Q: What does r2SCAN meta-GGA give for an O atom (neighbours Ga at 1.84 Å (which has 4 O), Ga at 1.92 Å (5 O), Ga at 2.01 Å (6 O); 2.8 Å from the defect) at an O vacancy holding one H (charge -1; as H on metal; the missing O was bonded to 3 Ga; nearest metals Ga at 1.9 Å, Ga at 2.1 Å, Ga at 2.2 Å, Ga at 3.2 Å and Ga at 3.3 Å) in amorphous In-Ga oxide (In:Ga = 1:5) (remark: not checked against measurements; a learned potential made the glass; metals trap two of the electrons, and in HSE06 such forms are almost never as stable as charge +1; without the cell's charged background, about 0.2 eV higher per unit of positive charge; with the core hole its sign may differ)?
A: The initial-state O 1s binding-energy shift (relative to its element's mean in the defect-free film) is -0.39 eV and the initial-state O 1s binding-energy shift (relative to the same atom without the defect) is -0.66 eV.

Task: estimate the r2SCAN meta-GGA result for an O atom (bonded to 2 In and 2 Zn; 2.73 Å from the defect) at an O vacancy with one H 2.5 Å away (charge -1; as H on metal; the missing O was bonded to 1 In and 3 Zn; the metals nearest to the vacant site are In at 1.6 Å, Zn at 1.8 Å, Zn at 1.8 Å, Zn at 2.1 Å and In at 3.4 Å) in In-Zn-O in the amorphous phase (In:Zn at. ratio 1:2) (remark: not checked against measurements; a learned potential made the glass; it may ionize in a larger cell; metals trap two of the electrons, and in HSE06 such forms are almost never as stable as charge +1; without the cell's charged background, about 0.2 eV higher per unit of positive charge; with the core hole its sign may differ).
Answer: initial-state O 1s binding-energy shift (relative to its element's mean in the defect-free film) -0.07 eV and initial-state O 1s binding-energy shift (relative to the same atom without the defect) -0.12 eV

Task: estimate the r2SCAN meta-GGA result for an O atom (bonded to 1 In, 1 Ga and 1 Zn; 2.89 Å from the defect) at an O vacancy holding two H (charge 0; as two H on metals; the missing O was bonded to 1 In and 2 Ga; nearest metals In at 1.9 Å, Ga at 2.0 Å, Ga at 2.5 Å, Ga at 3.2 Å and Ga at 3.6 Å) in amorphous InGaZnO_x (In/Ga/Zn molar ratio 2/3/1) (remark: not checked against measurements; a learned potential made the glass; includes a lasting rearrangement of the glass; with the core hole its sign may differ).
Answer: initial-state O 1s binding-energy shift (relative to its element's mean in the defect-free film) 0.08 eV and initial-state O 1s binding-energy shift (relative to the same atom without the defect) 0.25 eV

Task: estimate the r2SCAN meta-GGA result for an O atom (bonded to 1 In, 1 Ga and 1 Zn; 2.79 Å from the defect) at an O vacancy with one H 3.9 Å away (charge -1; as H on metal; the missing O was bonded to 2 Ga and 1 Zn; the metals nearest to the vacant site are Zn at 1.2 Å, Ga at 1.8 Å, Ga at 2.2 Å, Zn at 3.1 Å and Zn at 3.6 Å) in amorphous InGaZnO_x (In/Ga/Zn molar ratio 1/3/2) (remark: not checked against measurements; a learned potential made the glass; metals trap two of the electrons, and in HSE06 such forms are almost never as stable as charge +1; includes a lasting rearrangement of the glass; without the cell's charged background, about 0.2 eV higher per unit of positive charge; with the core hole its sign may differ).
Answer: initial-state O 1s binding-energy shift (relative to its element's mean in the defect-free film) -0.25 eV and initial-state O 1s binding-energy shift (relative to the same atom without the defect) -0.02 eV

Task: estimate the r2SCAN meta-GGA result for an O atom (neighbours Zn at 2.05 Å (which has 4 O), In at 2.11 Å (4 O), Zn at 2.14 Å (5 O), Zn at 2.14 Å (5 O); 2.36 Å from the defect) at an O vacancy with one H 4.6 Å away (charge -1; as H on metal; the missing O was bonded to 3 In and 1 Zn; the metals nearest to the vacant site are In at 1.7 Å, In at 2.3 Å, In at 2.5 Å, In at 2.5 Å and Zn at 3.5 Å) in amorphous In-Zn oxide (In:Zn = 1:1) (remark: not checked against measurements; a learned potential made the glass; it may ionize in a larger cell; metals trap two of the electrons, and in HSE06 such forms are almost never as stable as charge +1; without the cell's charged background, about 0.2 eV higher per unit of positive charge; with the core hole its sign may differ).
Answer: initial-state O 1s binding-energy shift (relative to its element's mean in the defect-free film) -1.04 eV and initial-state O 1s binding-energy shift (relative to the same atom without the defect) -0.98 eV

Task: estimate the r2SCAN meta-GGA result for an O atom (bonded to 1 Ga and 2 Zn; 3.51 Å from the defect) at an O vacancy (charge +2; the missing O was bonded to 2 Ga and 1 Zn; nearest metals Ga at 2.7 Å, Ga at 3.2 Å, Ga at 3.3 Å, Zn at 3.4 Å and Ga at 3.5 Å) in Ga-Zn-O in the amorphous phase (Ga:Zn at. ratio 1:1) (remark: not checked against measurements; a learned potential made the glass; includes a lasting rearrangement of the glass; without the cell's charged background, about 0.2 eV higher per unit of positive charge; with the core hole its sign may differ).
Answer: initial-state O 1s binding-energy shift (relative to its element's mean in the defect-free film) -0.36 eV and initial-state O 1s binding-energy shift (relative to the same atom without the defect) 0.14 eV

Q: What does r2SCAN meta-GGA give for an O atom (bonded to 2 Ga and 1 Zn; 3.76 Å from the defect) at interstitial H (charge +1; as a hydroxyl; nearest metals Ga at 2.6 Å, In at 2.7 Å, In at 2.7 Å, Ga at 3.0 Å and Zn at 3.4 Å) in amorphous-phase InGaZnO₄ (remark: not checked against measurements; a learned potential made the glass; includes a lasting rearrangement of the glass; without the cell's charged background, about 0.2 eV higher per unit of positive charge; with the core hole its sign may differ)?
A: The initial-state O 1s binding-energy shift (relative to its element's mean in the defect-free film) is 0.20 eV and the initial-state O 1s binding-energy shift (relative to the same atom without the defect) is -0.07 eV.

Q: What does r2SCAN meta-GGA give for an O atom (bonded to 2 Ga and 1 Zn; 2.66 Å from the defect) at an O vacancy (charge 0; the missing O was bonded to 2 Ga and 1 Zn; nearest metals Ga at 1.4 Å, Ga at 1.7 Å, Zn at 2.1 Å, Ga at 3.5 Å and Ga at 3.8 Å) in amorphous Ga-Zn oxide (Ga:Zn = 2:1) (remark: not checked against measurements; a learned potential made the glass; with the core hole its sign may differ)?
A: The initial-state O 1s binding-energy shift (relative to its element's mean in the defect-free film) is 0.29 eV and the initial-state O 1s binding-energy shift (relative to the same atom without the defect) is 0.18 eV.

Task: estimate the r2SCAN meta-GGA result for an O atom (bonded to 1 In, 1 Ga and 1 Zn; 3.31 Å from the defect) at an O vacancy holding one H (charge +1; as H on metal; the missing O was bonded to 1 In, 1 Ga and 1 Zn; nearest metals Ga at 1.9 Å, In at 2.2 Å, Zn at 2.2 Å, Ga at 3.4 Å and Ga at 3.6 Å) in amorphous In-Ga-Zn oxide (In:Ga:Zn = 1:4:1) (remark: not checked against measurements; a learned potential made the glass; without the cell's charged background, about 0.2 eV higher per unit of positive charge; with the core hole its sign may differ).
Answer: initial-state O 1s binding-energy shift (relative to its element's mean in the defect-free film) 0.11 eV and initial-state O 1s binding-energy shift (relative to the same atom without the defect) 0.27 eV

Q: What does r2SCAN meta-GGA give for an O atom (bonded to 3 In; 3.72 Å from the defect) at interstitial H (charge -1; as H on metal; nearest metals In at 1.9 Å, In at 2.0 Å, Ga at 2.7 Å, In at 3.2 Å and In at 3.2 Å) in In-Ga-O in the amorphous phase (In:Ga at. ratio 3:1) (remark: not checked against measurements; a learned potential made the glass; usually not the lowest form at this charge; includes a lasting rearrangement of the glass; without the cell's charged background, about 0.2 eV higher per unit of positive charge; with the core hole its sign may differ)?
A: The initial-state O 1s binding-energy shift (relative to its element's mean in the defect-free film) is -0.44 eV and the initial-state O 1s binding-energy shift (relative to the same atom without the defect) is 0.00 eV.

Q: What does r2SCAN meta-GGA give for an O atom (bonded to 2 Ga and 1 Zn; 3.10 Å from the defect) at an O vacancy (charge 0; the missing O was bonded to 3 Ga and 1 Zn; nearest metals Ga at 1.6 Å, Ga at 1.7 Å, Ga at 2.1 Å, Zn at 2.4 Å and Ga at 3.1 Å) in Ga-Zn-O in the amorphous phase (Ga:Zn at. ratio 1:2) (remark: not checked against measurements; a learned potential made the glass; with the core hole its sign may differ)?
A: The initial-state O 1s binding-energy shift (relative to its element's mean in the defect-free film) is 0.18 eV and the initial-state O 1s binding-energy shift (relative to the same atom without the defect) is -0.09 eV.

Q: What does r2SCAN meta-GGA give for an O atom (bonded to 3 In and 1 Ga; to 2 In and 1 Ga without the defect; 2.58 Å from the defect) at interstitial H (charge -1; as H on metal; nearest metals Ga at 1.8 Å, In at 2.0 Å, In at 2.1 Å, Ga at 3.0 Å and Ga at 3.6 Å) in amorphous In-Ga oxide (In:Ga = 1:2) (remark: not checked against measurements; a learned potential made the glass; usually not the lowest form at this charge; without the cell's charged background, about 0.2 eV higher per unit of positive charge; with the core hole its sign may differ)?
A: The initial-state O 1s binding-energy shift (relative to its element's mean in the defect-free film) is 0.45 eV and the initial-state O 1s binding-energy shift (relative to the same atom without the defect) is 0.21 eV.

Task: estimate the r2SCAN meta-GGA result for an O atom (bonded to 4 In; 2.52 Å from the defect) at interstitial H (charge -1; as H on metal; nearest metals Ga at 1.6 Å, In at 2.1 Å, In at 2.6 Å, In at 3.2 Å and In at 3.5 Å) in amorphous In-Ga oxide (In:Ga = 2:1) (remark: not checked against measurements; a learned potential made the glass; usually not the lowest form at this charge; without the cell's charged background, about 0.2 eV higher per unit of positive charge; with the core hole its sign may differ).
Answer: initial-state O 1s binding-energy shift (relative to its element's mean in the defect-free film) -0.33 eV and initial-state O 1s binding-energy shift (relative to the same atom without the defect) -0.12 eV

Task: estimate the r2SCAN meta-GGA result for an O atom (bonded to 2 In and 1 Ga; 2.59 Å from the defect) at interstitial H (charge -1; as H on metal; nearest metals In at 1.8 Å, In at 2.2 Å, Ga at 3.0 Å, Zn at 3.6 Å and In at 3.7 Å) in amorphous In-Ga-Zn oxide (In:Ga:Zn = 3:2:1) (remark: not checked against measurements; a learned potential made the glass; usually not the lowest form at this charge; includes a lasting rearrangement of the glass; without the cell's charged background, about 0.2 eV higher per unit of positive charge; with the core hole its sign may differ).
Answer: initial-state O 1s binding-energy shift (relative to its element's mean in the defect-free film) 0.06 eV and initial-state O 1s binding-energy shift (relative to the same atom without the defect) 0.02 eV

Q: What does r2SCAN meta-GGA give for an O atom (bonded to 3 In and 1 Zn; 3.84 Å from the defect) at interstitial H (charge -1; as a hydroxyl; nearest metals Zn at 2.4 Å, Zn at 2.4 Å, Zn at 2.4 Å, Ga at 2.6 Å and In at 2.7 Å) in amorphous InGaZnO_x (In/Ga/Zn molar ratio 5/1/6) (remark: not checked against measurements; a learned potential made the glass; it may ionize in a larger cell; metals trap two of the electrons, and in HSE06 such forms are almost never as stable as charge +1; includes a lasting rearrangement of the glass; without the cell's charged background, about 0.2 eV higher per unit of positive charge; with the core hole its sign may differ)?
A: The initial-state O 1s binding-energy shift (relative to its element's mean in the defect-free film) is 0.04 eV and the initial-state O 1s binding-energy shift (relative to the same atom without the defect) is -0.11 eV.

Task: estimate the r2SCAN meta-GGA result for an O atom (bonded to 2 Ga and 1 Zn; 2.88 Å from the defect) at an O vacancy with two H 2.7 and 4.2 Å away (charge +2; as one H on metal and a hydroxyl; the missing O was bonded to 3 Ga; the metals nearest to the vacant site are Ga at 2.0 Å, Ga at 2.1 Å, Ga at 2.4 Å, Ga at 2.8 Å and Ga at 3.4 Å) in amorphous Ga-Zn oxide (Ga:Zn = 5:1) (remark: not checked against measurements; a learned potential made the glass; without the cell's charged background, about 0.2 eV higher per unit of positive charge; with the core hole its sign may differ).
Answer: initial-state O 1s binding-energy shift (relative to its element's mean in the defect-free film) -0.56 eV and initial-state O 1s binding-energy shift (relative to the same atom without the defect) -0.24 eV

Task: estimate the r2SCAN meta-GGA result for an O atom (bonded to 4 In; 2.76 Å from the defect) at an O vacancy holding one H (charge +1; as H on metal; the missing O was bonded to 4 In; nearest metals In at 2.0 Å, In at 2.4 Å, In at 2.5 Å, In at 2.6 Å and In at 3.4 Å) in amorphous In2O3 (remark: not checked against measurements; a learned potential made the glass; without the cell's charged background, about 0.2 eV higher per unit of positive charge; with the core hole its sign may differ).
Answer: initial-state O 1s binding-energy shift (relative to its element's mean in the defect-free film) 0.09 eV and initial-state O 1s binding-energy shift (relative to the same atom without the defect) 0.23 eV

Q: What does r2SCAN meta-GGA give for an O atom (bonded to 1 In, 1 Ga and 2 Zn; 3.87 Å from the defect) at an O vacancy (charge +2; the missing O was bonded to 4 In; nearest metals In at 2.3 Å, In at 2.4 Å, In at 2.4 Å, Zn at 2.8 Å and In at 3.3 Å) in amorphous InGaZnO_x (In/Ga/Zn molar ratio 1/1/2) (remark: not checked against measurements; a learned potential made the glass; includes a lasting rearrangement of the glass; without the cell's charged background, about 0.2 eV higher per unit of positive charge; with the core hole its sign may differ)?
A: The initial-state O 1s binding-energy shift (relative to its element's mean in the defect-free film) is -0.08 eV and the initial-state O 1s binding-energy shift (relative to the same atom without the defect) is -0.20 eV.

Task: estimate the r2SCAN meta-GGA result for an O atom (bonded to 3 In and 1 Zn; 3.87 Å from the defect) at an O vacancy with one H 2.7 Å away (charge -1; as H on metal; the missing O was bonded to 4 In; the metals nearest to the vacant site are In at 1.9 Å, In at 2.3 Å, In at 2.6 Å, In at 2.7 Å and In at 2.8 Å) in amorphous In-Ga-Zn oxide (In:Ga:Zn = 3:1:1) (remark: not checked against measurements; a learned potential made the glass; it may ionize in a larger cell; metals trap two of the electrons, and in HSE06 such forms are almost never as stable as charge +1; without the cell's charged background, about 0.2 eV higher per unit of positive charge; with the core hole its sign may differ).
Answer: initial-state O 1s binding-energy shift (relative to its element's mean in the defect-free film) 0.21 eV and initial-state O 1s binding-energy shift (relative to the same atom without the defect) 0.12 eV

Q: What does r2SCAN meta-GGA give for an O atom (bonded to 2 In and 1 Zn; 3.02 Å from the defect) at an O vacancy holding one H (charge +1; as H on metal; the missing O was bonded to 3 In and 1 Zn; nearest metals In at 2.1 Å, In at 2.2 Å, In at 2.5 Å, Zn at 2.7 Å and In at 3.6 Å) in amorphous In-Zn oxide (In:Zn = 2:1) (remark: not checked against measurements; a learned potential made the glass; includes a lasting rearrangement of the glass; without the cell's charged background, about 0.2 eV higher per unit of positive charge; with the core hole its sign may differ)?
A: The initial-state O 1s binding-energy shift (relative to its element's mean in the defect-free film) is -0.10 eV and the initial-state O 1s binding-energy shift (relative to the same atom without the defect) is -0.12 eV.

Q: What does r2SCAN meta-GGA give for an O atom (neighbours Ga at 1.77 Å (which has 4 O), Ga at 1.90 Å (5 O), Ga at 1.97 Å (6 O); 2.58 Å from the defect) at interstitial H (charge -1; as H on metal; nearest metals Ga at 1.6 Å, Ga at 2.0 Å, Ga at 3.1 Å, Ga at 3.6 Å and Ga at 3.6 Å) in amorphous-phase Ga₂O₃ (remark: not checked against measurements; a learned potential made the glass; usually not the lowest form at this charge; without the cell's charged background, about 0.2 eV higher per unit of positive charge; with the core hole its sign may differ)?
A: The initial-state O 1s binding-energy shift (relative to its element's mean in the defect-free film) is -0.62 eV and the initial-state O 1s binding-energy shift (relative to the same atom without the defect) is -1.08 eV.

Q: What does r2SCAN meta-GGA give for an O atom (bonded to 2 In and 2 Zn; 3.91 Å from the defect) at interstitial H (charge -1; as a hydroxyl; nearest metals Zn at 2.2 Å, In at 2.4 Å, In at 2.6 Å, Zn at 2.7 Å and Zn at 2.8 Å) in amorphous In-Ga-Zn oxide (In:Ga:Zn = 2:1:3) (remark: not checked against measurements; a learned potential made the glass; it may ionize in a larger cell; metals trap two of the electrons, and in HSE06 such forms are almost never as stable as charge +1; without the cell's charged background, about 0.2 eV higher per unit of positive charge; with the core hole its sign may differ)?
A: The initial-state O 1s binding-energy shift (relative to its element's mean in the defect-free film) is 0.03 eV and the initial-state O 1s binding-energy shift (relative to the same atom without the defect) is -0.29 eV.

Task: estimate the r2SCAN meta-GGA result for an O atom (bonded to 1 In and 2 Ga; 3.16 Å from the defect) at interstitial H (charge +1; as a hydroxyl; nearest metals In at 2.4 Å, Ga at 2.4 Å, Ga at 2.5 Å, In at 2.6 Å and In at 3.8 Å) in In-Ga-O in the amorphous phase (In:Ga at. ratio 1:1) (remark: not checked against measurements; a learned potential made the glass; without the cell's charged background, about 0.2 eV higher per unit of positive charge; with the core hole its sign may differ).
Answer: initial-state O 1s binding-energy shift (relative to its element's mean in the defect-free film) 0.74 eV and initial-state O 1s binding-energy shift (relative to the same atom without the defect) 0.30 eV

Q: What does r2SCAN meta-GGA give for an O vacancy (charge +2) in Ga-Zn-O in the amorphous phase (Ga:Zn at. ratio 1:5) (remark: not checked against measurements; a learned potential made the glass; without the cell's charged background, about 0.2 eV higher per unit of positive charge; with the core hole its sign may differ; some sites include a lasting rearrangement of the glass)?
A: The initial-state O 1s binding-energy shift (averaged over the O within 4 Å of the defect, relative to the same atoms without it, mean over 29 sites) is 0.21 eV, the initial-state O 1s binding-energy shift (averaged over the O within 4 Å of the defect, relative to the same atoms without it, lowest of 29 sites) is -0.09 eV and the initial-state O 1s binding-energy shift (averaged over the O within 4 Å of the defect, relative to the same atoms without it, highest of 29 sites) is 0.39 eV.